compound; symmetry; theory; mean atomic volume [Å³ per atom]
Ba2SSe; R-3m; DFT (r2SCAN); 35
Nb2CuSb3; P-4m2; TM; 19
Al5Rh3Ir2; P4/mmm; DFT (r2SCAN); 13
Ga6AuLa; P4/mmm; DFT (r2SCAN); 20